{"compound": "NbVRu2Sb2", "space_group": "Pm", "method": "r²SCAN", "average electron effective mass [m₀]": 0.49}
{"compound": "C11H10Cl2N2O4", "space_group": "P-1", "method": "r2SCAN+rVV10", "average electron effective mass [m₀]": 5.50}
{"compound": "KCaP3O9", "space_group": "Pnma", "method": "r²SCAN", "average electron effective mass [m₀]": 0.59}
{"compound": "Nd2(C2O4)3·6H2O", "space_group": "P-1", "method": "r2SCAN+rVV10", "average electron effective mass [m₀]": 14.00}